## Au8Zn2Sn (space group #12), (100) surface, t_film = 21.2 Å
DFT-r2SCAN results
work function φ: 4.85 eV

## Hf4Sb2AsP, slab model of the (11-20) surface, slab thickness of about 8 Å
DFT-r2SCAN results
work function φ: 4.18 eV

## ZrPd2Al5 (space group #139), (100) surface, t_film = 10.2 Å
r2SCAN+D3(BJ)-ATM results
work function φ: 4.53 eV

## Ni2CuAl (space group #47), (110) surface, t_film = 4.1 Å
DFT-HSE06 results
work function φ: 4.61 eV

## MgZr (space group #129), (100) surface, t_film = 9.2 Å
DFT-r2SCAN results
work function φ: 3.39 eV

## YHf4Ru5 (space group #123), (110) surface, t_film = 9.1 Å
DFT (LDA) results
work function φ: 4.01 eV

## HfTaW2Si2 (space group #42), (110) surface, t_film = 6.5 Å
HISS results
work function φ: 4.14 eV

## Zr3Ti2Ag (space group #123), (110) surface, t_film = 8.7 Å
DFT-PBEsol results
work function φ: 3.92 eV

## MnSi2 (space group #139), (001) surface, t_film = 11.0 Å
DFT (LDA) results
work function φ: 4.72 eV

## AlB2, (11-20) film, about 8 Å thick, with Cd for the outermost Al
WC results
work function φ: 4.37 eV

## Sc4Ru2PdGa (space group #166), (11-20) surface, t_film = 6.8 Å
DFT-r2SCAN results
work function φ: 3.91 eV

## Au4In2Sb (space group #166), (10-11) surface, t_film = 9.4 Å
DFT-r2SCAN results
work function φ: 4.62 eV